Calculated properties

formula; space group; case; functional; remark; result
Ir4Ni5; #139; (110) slab, 5.5 Å thick film; DFT (r2SCAN); -; "mean distance to the nearest neighbour 2.526 Å; distance between the film's outermost nuclei 3.530 Å; shortest distance between two atoms 2.524 Å"
MnCo3Al4; #123; V_Al× (14-fold site), cell size N_atoms = 32; DFT (PBEsol); -; "density of states within about 0.4 eV of the Fermi level 0.519 states/eV per atom; spin polarisation near the Fermi level -17.37 %; net spin moment of the cell 8.811 μB; largest spin moment on one atom 2.288 μB"
Cd2Zn5S7; R3m; neutral Cd vacancy (site 1 of 2), 42-atom cell, from the pure elements; PET-OMat-S (machine-learned potential); -; formation energy 3.20 eV
PdGeSe4; P-1; Sb substituting for Ge, 1 in 6; r2SCAN+D3(BJ); -; density of states within about 0.4 eV of the Fermi level 0.312 states/eV per atom
Pd8Te; -; (110)-oriented film, approx. thickness 12 Å, Pt instead of the outermost Pd; DFT (PBEsol); -; work function 5.70 eV
ordered Sn0.5Si2Ge1.5C; #8; Ge_C×, cell size N_atoms = 30; GFN1-xTB (tight binding); -; density of states within about 0.4 eV of the Fermi level 0.247 states/eV per atom
Sr3GeO5; P-43m; -; DFT (r2SCAN); -; lattice constant a 5.303 Å
ordered Hf0.5Zr1.5N; #38; O_N (next to 1 Hf and 5 Zr), 1-in-8 replacement; hybrid DFT (HSE06); -; substitution energy -1.53 eV
GaAl2BP4; #156; (11-20) slab, 9.2 Å thick film; HSE03; -; ionization energy 5.47 eV
MgHN; Ama2; C substituting for N, 1 in 16; r2SCAN+D3(BJ); -; "net spin moment of the cell 1 μB; largest spin moment on one atom 0.176 μB"
In2SnGeO7; #8; -; DFT (r2SCAN); -; mean electron effective mass 0.25 m_e
Ta4Mo3; #139; Zr_Ta (14-fold site), 1-in-20 replacement; N12; -; density of states within about 0.4 eV of the Fermi level 0.964 states/eV per atom
Cu3Si; #194; (0001) slab, 6.1 Å thick film; HSEsol; -; theoretical band gap 0.00 eV
Au7Ag5; #12; -; DFT (r2SCAN); -; density of states within about 0.4 eV of the Fermi level 0.252 states/eV per atom
Al7As5Sb2; #8; V_As× (site 3 of 3), supercell size: 28 atoms, reference: pure elements; DFT (PBEsol); doubtful: it relaxed to a cell whose proportions differ from the given one's by over 8%; formation energy 3.40 eV
Li2CuSn2; I41/amd; -; PET-OMat-S (machine-learned potential); -; volume 19.1 Å³/atom